First-principles data

Formula & Symmetry & System & Theory & Wavenumber of the lowest-lying optical phonon at the Brillouin zone centre (negative if imaginary) [1/cm] \\
\hline
WPd2 & Immm & - & LDA & 123.8 \\
perovskite bismuth indate & Pna21 & +1.5% equibiaxial strain in (010), other strain components zero & PBEsol & 60.34 \\